At the AM05 level, rhombohedral PtPd3Sr2 in #166 (remark: doubtful: it includes the strain energy of another functional's geometry) shows a ΔH_mix relative to SrPt2 (Fd-3m) and SrPd2 (Fd-3m) of -4.584 meV/atom.

At the DFT-LDA level, the Sc_{In}[0] defect (site 2 of 2) in monoclinic ordered Sc0.5In0.5N in #10 (pure-element reservoirs, 24-atom supercell) (remark: doubtful: it includes the strain energy of another functional's geometry) shows an energy of formation of -4.4 eV.

At the DFT (PBEsol) level, the (11-20) surface of trigonal Zn2CdMgO4 in #156 (film 6.6 angstroms in thickness) shows a mean distance to the closest neighbouring atom of 1.937 Å, a z_max − z_min of the slab's atomic positions of 5.526 Å and a separation of the closest pair of atoms of 1.853 Å.

According to DFT (PBE), the Pd_{Si}[0] defect (site 9 of 10) in monoclinic Pd3CoTiSi10 in #8 (supercell of 45 atoms) has a DOS within ~0.4 eV of E_F of 0.389 states/eV per atom.

According to SevenNet-0 (machine-learned potential), triclinic W2CuNa2O8 in #2 has an elastic Debye temperature θ_D of 295.0 K.

According to DFT (PBEsol), the (11-20) surface of rhombohedral ordered Cd0.5Hg0.5S in #160 (film 4.1 angstroms in thickness) has a surface energy γ of 0.3 J m-2.

At the r2SCAN meta-GGA level, Sn substituting for Sb in Ga3As2Sb in P3m1 (1 in 4) shows a substitution energy of 0.7 eV.

At the rev-vdW-DF2 level, the I_{Se} defect (next to 2 Mo and 1 W) in orthorhombic ordered W0.5Mo0.5Se2 in #51 (1-in-16 replacement) (remark: doubtful: it includes the strain energy of another functional's geometry) shows a substitution energy of 1.6 eV.

At the r2SCAN+SOC level, a slab model of the (11-20) surface of ordered Hf0.5Zr0.5 (around 10 angstroms thick, outermost hafnium swapped out for lithium) shows a DOS within ~0.2 eV of E_F of 1.016 states/eV per atom.

According to DFT (PBE), monoclinic ZrCrAgSe4 in #10 has a lattice parameter a of 6.427 Å, a unit-cell parameter b of 3.763 Å and a c lattice constant of 6.823 Å.

At the MACE-MPA-0 (machine-learned potential) level, hexagonal CuCs3O in #194 shows a cell volume per atom of 40 Å³/atom.

According to PBE+D3, a 2D form of 2H-SnS2 in #164 (1-layer slab) has an energy of cleavage of 0.3 J m-2.